First-principles data

crystal	symmetry	case	method	remark	result
Ca<sub>3</sub>CuAl<sub>3</sub>Sn<sub>2</sub>	No. 189	-	PET-OMAD-S (machine-learned potential)	-	B<sub>0</sub> 55 GPa
Ti<sub>4</sub>ZnCoN<sub>2</sub>	No. 38	+1.2% biaxial strain in the (010) plane	PBEsol	-	volume 11.9 Å^3/atom
SrIn<sub>2</sub>O<sub>4</sub> (strontium indium oxide)	No. 227	-	LDA	doubtful: it includes the strain energy of another functional's geometry	formation energy per atom -2.28 eV per atom
Au<sub>2</sub>AgNiIn<sub>2</sub>	No. 115	-	HSE06	doubtful: the cell is unstable against strain in DFT	single-crystal elastic constant C11 80.25 GPa; single-crystal elastic constant C12 89.83 GPa; single-crystal elastic constant C13 77.54 GPa; single-crystal elastic constant C33 121.7 GPa; single-crystal elastic constant C44 22.95 GPa